First-principles data

[DFT-PBEsol] niobium molybdenum gallium carbide NbMoGaC (space group P-3m1): phonon contribution to the resistivity at T = 300 K along the best-conducting axis = 20.78 micro-ohm cm, maximum-to-minimum directional resistivity ratio = 8.62, phonon-limited electrical resistivity at 77 K from the Ziman formula = 3.55 micro-ohm cm, phonon-limited TCR at 300 K = 0.405 % per K, electron momentum relaxation time at 300 K (Drude model) = 8.5 fs, unscreened plasma energy ħω_p calculated with the PBEsol functional = 4.42 eV
[DFT-PBEsol] YThN2 (space group P4/mmm): phonon contribution to the resistivity at T = 300 K along the best-conducting axis = 11.89 micro-ohm cm, maximum-to-minimum directional resistivity ratio = 1.06, phonon-limited electrical resistivity at 77 K from the Ziman formula = 0.86 micro-ohm cm, phonon-limited TCR at 300 K = 0.438 % per K, electron momentum relaxation time at 300 K (Drude model) = 13.3 fs, unscreened plasma energy ħω_p calculated with the PBEsol functional = 5.52 eV
[DFT-r2SCAN] Sc3GeSe2 (space group Immm): phonon contribution to the resistivity at T = 300 K along the best-conducting axis = 17.52 micro-ohm cm
[DFT-r2SCAN] monoclinic Nb6C5 (space group C2/m): phonon contribution to the resistivity at T = 300 K along the best-conducting axis = 28.73 micro-ohm cm
[DFT-r2SCAN] Mg8Ru (space group I4/mmm): phonon contribution to the resistivity at T = 300 K along the best-conducting axis = 11.21 micro-ohm cm
[DFT-PBEsol] ordered Hf0.8Zr0.2N (space group I4/m): phonon contribution to the resistivity at T = 300 K along the best-conducting axis = 11.15 micro-ohm cm, maximum-to-minimum directional resistivity ratio = 1.18, phonon-limited electrical resistivity at 77 K from the Ziman formula = 1.44 micro-ohm cm, phonon-limited TCR at 300 K = 0.422 % per K, electron momentum relaxation time at 300 K (Drude model) = 5.7 fs, unscreened plasma energy ħω_p calculated with the PBEsol functional = 8.29 eV
[DFT-PBEsol] dysprosium aluminum germanide DyAlGe (space group Cmcm): phonon contribution to the resistivity at T = 300 K along the best-conducting axis = 15.79 micro-ohm cm, maximum-to-minimum directional resistivity ratio = 1.81, phonon-limited electrical resistivity at 77 K from the Ziman formula = 3.00 micro-ohm cm, phonon-limited TCR at 300 K = 0.364 % per K, electron momentum relaxation time at 300 K (Drude model) = 15.1 fs, unscreened plasma energy ħω_p calculated with the PBEsol functional = 4.07 eV
[DFT-PBEsol] scandium zirconium nitride Sc2ZrN2 (space group Immm): phonon contribution to the resistivity at T = 300 K along the best-conducting axis = 15.26 micro-ohm cm, maximum-to-minimum directional resistivity ratio = 2.06, phonon-limited electrical resistivity at 77 K from the Ziman formula = 1.38 micro-ohm cm, phonon-limited TCR at 300 K = 0.455 % per K, electron momentum relaxation time at 300 K (Drude model) = 14.2 fs, unscreened plasma energy ħω_p calculated with the PBEsol functional = 4.19 eV
[DFT-PBEsol] Nb3SiC (space group Cmcm): phonon contribution to the resistivity at T = 300 K along the best-conducting axis = 21.18 micro-ohm cm, maximum-to-minimum directional resistivity ratio = 2.69, phonon-limited electrical resistivity at 77 K from the Ziman formula = 3.77 micro-ohm cm, phonon-limited TCR at 300 K = 0.407 % per K, electron momentum relaxation time at 300 K (Drude model) = 10.6 fs, unscreened plasma energy ħω_p calculated with the PBEsol functional = 3.62 eV
[DFT-PBEsol] magnesium ruthenium germanide Mg2RuGe (space group P63/mmc): phonon contribution to the resistivity at T = 300 K along the best-conducting axis = 25.73 micro-ohm cm, maximum-to-minimum directional resistivity ratio = 2.06, phonon-limited electrical resistivity at 77 K from the Ziman formula = 5.86 micro-ohm cm, phonon-limited TCR at 300 K = 0.353 % per K, electron momentum relaxation time at 300 K (Drude model) = 6.6 fs, unscreened plasma energy ħω_p calculated with the PBEsol functional = 4.88 eV
[DFT-r2SCAN] Mo (space group Im-3m), spin-orbit: if heavy: phonon contribution to the resistivity at T = 300 K along the best-conducting axis = 5.47 micro-ohm cm, maximum-to-minimum directional resistivity ratio = 1.00, r2SCAN Ziman electron-phonon resistivity at 77 K, SOC-corrected where applicable = 0.59 micro-ohm cm, temperature coefficient of the phonon-limited resistivity at 300 K (r2SCAN, with any spin-orbit correction) = 0.381 % per K, Drude relaxation time at 300 K (r2SCAN, with any spin-orbit correction) = 11.9 fs, r2SCAN plasma energy including any spin-orbit correction = 8.67 eV
[DFT-r2SCAN] Pd5TlP (space group P4/mmm): phonon contribution to the resistivity at T = 300 K along the best-conducting axis = 10.25 micro-ohm cm
[DFT-r2SCAN] La4GeS3 (space group I4/mmm): phonon contribution to the resistivity at T = 300 K along the best-conducting axis = 23.43 micro-ohm cm
[DFT-r2SCAN] YCBr (space group C2/m): phonon contribution to the resistivity at T = 300 K along the best-conducting axis = 34.89 micro-ohm cm
[DFT-PBEsol] Ti3Ru4Si (space group P4/mmm): phonon contribution to the resistivity at T = 300 K along the best-conducting axis = 13.63 micro-ohm cm, maximum-to-minimum directional resistivity ratio = 1.32, phonon-limited electrical resistivity at 77 K from the Ziman formula = 1.24 micro-ohm cm, phonon-limited TCR at 300 K = 0.405 % per K, electron momentum relaxation time at 300 K (Drude model) = 50.3 fs, unscreened plasma energy ħω_p calculated with the PBEsol functional = 2.56 eV
[DFT-PBEsol] scandium tantalum nitride Sc3TaN4 (space group Cmmm): phonon contribution to the resistivity at T = 300 K along the best-conducting axis = 12.46 micro-ohm cm, maximum-to-minimum directional resistivity ratio = 1.35, phonon-limited electrical resistivity at 77 K from the Ziman formula = 1.45 micro-ohm cm, phonon-limited TCR at 300 K = 0.454 % per K, electron momentum relaxation time at 300 K (Drude model) = 9.7 fs, unscreened plasma energy ħω_p calculated with the PBEsol functional = 5.80 eV